First-principles data

[PET-OMAD-S (machine-learned potential)] ScGaAlBP4 (space group P1), 2 + 2 superlattice: bulk modulus = 78 GPa
[PBE+D3(BJ)] InGaSeTe, sheet, two layers, parallel, Te over In: interlayer binding energy Eb of the two sheets = 0.300 J/m^2
[DFT-PBEsol] MoWGe2Si2 (space group Cmmm), 1 + 1 superlattice: D(E) averaged from about 0.4 eV below to about 0.4 eV above EF = 0.207 states/eV per atom
[DFT-PBEsol] tetragonal ordered Zr₀.₅Ti₀.₅CrN₂ (space group P4/mmm, tetragonal), superlattice period 1 + 1: D(E) averaged from about 0.4 eV below to about 0.4 eV above EF = 0.412 states/eV per atom, spin polarization near the Fermi level = 14.55 %, highest spin magnetic moment among all atomic sites = 2.424 μ_B
[DFT-PBEsol] trigonal In₂Al₂PNSb₂ (space group P3m1, trigonal), superlattice period 2 + 2: D(E) averaged from about 0.4 eV below to about 0.4 eV above EF = 0.141 states/eV per atom
[DFT (LDA)] HfSTe, 2D sheet, 2L, θ = 180°, Te atop Te: D(E) averaged from about 0.2 eV below to about 0.2 eV above EF = 0.247 states/eV per atom
[SevenNet-l3i5 (machine-learned potential)] half-Heusler LuPtBi: average volume per atom = 24.8 Å^3/atom
[DFT-PBEsol] hexagonal In₂MnAlO₆ (space group P-6m2, hexagonal), superlattice period 1 + 1: calculated E_gap = 0.00 eV